Calculated properties

- ZrNiP [P-62m]: PBE cell volume per atom 14 Å^3/atom
- Ga2AlSb3 [P6_3mc]: PBE cell volume per atom 30 Å^3/atom
- ordered VW0.5Mo0.5 [Fm-3m]: PBE electronic DOS in a window of about ±0.2 eV centered on the Fermi energy 0.754 states/eV per atom, mean Fermi speed 5.871 10⁵ m/s
- B2 NiAl [Pm-3m], -1.6% biaxial strain in the (110) plane: PET-MAD-S 1.6 (machine-learned potential) (remark: without LO-TO splitting) top zone-centre optical mode 335 cm-1
- hexagonal BN, +1.5% uniaxial strain along [1-100]: LDA theoretical band gap 3.4 eV [expt.: unstrained BN (hexagonal, P63/mmc): band gap 6.4 eV (approximate)]
- BC2As [Pmm2]: PBEsol mass per unit volume 4.962 g/cc, average nearest-neighbor distance 1.751 Å, lattice constant a 2.930 Å, unit-cell parameter b 2.941 Å, unit-cell edge length c 4.263 Å, ⟨dNN⟩ (As site, 4-fold coordination) 1.952 Å
- Ti2MoReSeS7, 2D slab: PBEsol average nearest-neighbor distance 2.391 Å, thickness between the outermost atoms 3.278 Å, lattice constant a 3.207 Å, unit-cell parameter b 11.15 Å, ⟨dNN⟩ (Ti site, 6-fold coordination) 2.409 Å
- HfZr7N8 [C2/m]: PBE theoretical band gap 0.0 eV
- beta-tin Si, +3% uniaxial strain along [110]: PBE min. optical phonon freq. at Γ (imag. as negative) 132.2 cm-1
- WTaS3Te [P3m1]: PBE+D3(BJ) E_form -0.8 eV per atom
- CuSn2ZnO4 [P4mm], at 0.5 GPa: PBE+D3(BJ) electronic DOS in a window of about ±0.2 eV centered on the Fermi energy 0.231 states/eV per atom
- Co2CuAl [P-6m2]: MACE-MPA-0 (machine-learned potential) min. optical phonon freq. at Γ (imag. as negative) 97.27 cm-1
- Sc3B5N8 [C2]: PBE mean distance between the Sc site and its first-shell neighbors 2.097 Å
- CdZnO2 [P3m1]: PBEsol0 theoretical band gap 2.1 eV
- Ti3Nb3Al2C4 [P-3m1], +1% biaxial strain in the (0001) plane: MACE-MPA-0 (machine-learned potential) cell volume per atom 13 Å^3/atom
- HfZrGe2O8 [P2], +1.12% shear strain between [010] and [001]: PBEsol (remark: doubtful) hole effective mass (harmonic mean over directions) 1.628 m0
- Ta3Nb3Sb2 [Pmm2]: WC (remark: doubtful: it includes the strain energy of another functional's geometry) E_form -0.2 eV per atom
- Fe3WSb4 [P2/m]: PBEsol cell volume per atom 18 Å^3/atom
- Cu2FeSnSe4 [I-42m]: AM05 electronic DOS in a window of about ±0.4 eV centered on the Fermi energy 0.431 states/eV per atom, largest on-site spin moment 3.127 Bohr magnetons
- CeZn5 [P6/mmm], +2.4% biaxial strain in the (11-20) plane: r²SCAN (remark: doubtful) electronic DOS in a window of about ±0.2 eV centered on the Fermi energy 0.454 states/eV per atom, spin polarization around the Fermi energy 25.09 %
- Ti3WSi8 [Amm2], +2% uniaxial strain along [100]: PBE+rVV10L electronic DOS in a window of about ±0.4 eV centered on the Fermi energy 0.426 states/eV per atom
- Ba2TiFeO6 [P4/mmm]: HSE06 theoretical band gap 0.0 eV
- fcc Y: PBE electronic DOS in a window of about ±0.2 eV centered on the Fermi energy 1.615 states/eV per atom, mean Fermi speed 3.366 10⁵ m/s, G_Hill 22.56 GPa, Hill-averaged Young's modulus 56.79 GPa, elastic stiffness constant C11 57.66 GPa, elastic stiffness constant C12 29.98 GPa [expt.: Y (P63/mmc): Young's modulus 66 GPa; Y (hcp, P63/mmc): shear modulus 25.8 GPa]
- Mg2SnGeO6 [R3]: PBE theoretical min. direct gap 3.095 eV